Simulation summary

PBEsol ΔSCF on r2SCAN+rVV10 geometries run on clean CoSi2(111) surface with Si–Co–Si trilayer termination, surface Si atom (bonded to 3 Co and 3 Si; level with the surface's top heavy atom; one of 9 alike) (remark: its lab check passed, but had no case like this) finished: EB(Si 2p3/2) (EF = 0, calibrated to one experimental line) = 98.83 eV, XPS chemical shift of Si 2p3/2 from the substrate component = -0.75 eV
HSE06 ΔSCF on r2SCAN+rVV10 geometries run on (0001)-oriented β-Si3N4 with surface concentrations of 6.0 × 10¹⁴ NH2/cm² and 6.0 × 10¹⁴ NH/cm², surface Si atom (bonded to 3 N, and to Si of the adsorbate; 1.4 Å below the adsorbate-free surface's top heavy atom) beside reacted SiCl2 (turned into Cl2H2NSi (with NH2 from the slab, on Si)), adsorbed at a surface density of 0.67 × 10¹⁴ per cm² (remark: its lab check passed, but had no case like this; other products may be lower) finished: Si 2p3/2 BE (vs. E_vac of the adsorbate-free surface, one-point calibration to experiment) = 104.60 eV, XPS chemical shift of Si 2p3/2 from the substrate component = -0.08 eV